Calculated properties

[r2SCAN] Li4Sr3Si2N6 (space group C2/m): formation energy per atom = -1.00 eV atom⁻¹
[r2SCAN] Ti4NiCd (space group P4/mmm): formation energy per atom = -0.17 eV atom⁻¹
[r2SCAN] Hg7Ga11Ge7P25 (space group P1): formation energy per atom = -0.22 eV atom⁻¹
[r2SCAN+rVV10] FeSe (space group Pnma): formation energy per atom = -0.29 eV atom⁻¹ [expt.: FeSe (P4/nmm): formation enthalpy = -75.3 kJ/mol (298 K)]
[PBE] Ti2VAl (space group Fm-3m): formation energy per atom = -0.17 eV atom⁻¹
[r2SCAN+rVV10] NaV2O4 (space group P2/c): formation energy per atom = -2.55 eV atom⁻¹
[r2SCAN+rVV10] CsRb2As (space group P63mc): formation energy per atom = -0.43 eV atom⁻¹
[PBE] Mg2Au3Ga (space group P-3m1): formation energy per atom = -0.46 eV atom⁻¹
[r2SCAN+U+rVV10] Rb2CrCl6 (space group Fm-3m): formation energy per atom = -1.65 eV atom⁻¹
[r2SCAN+U] NaFeSn2O6 (space group Pm): formation energy per atom = -1.86 eV atom⁻¹
[PBE] MgRhB (space group P-62m): formation energy per atom = -0.33 eV atom⁻¹
[r2SCAN+rVV10] KFe2AuTe4 (space group P2): formation energy per atom = -0.29 eV atom⁻¹
[r2SCAN+rVV10] Cs2PdAs2 (space group Cmcm), no spin: formation energy per atom = -0.66 eV atom⁻¹
[r2SCAN] BaIrSnF (space group P4/nmm): formation energy per atom = -1.85 eV atom⁻¹
[r2SCAN] NaAl3V2O9 (space group P-3): formation energy per atom = -2.89 eV atom⁻¹
[r2SCAN+rVV10] CdNiF6 (space group R-3): formation energy per atom = -1.99 eV atom⁻¹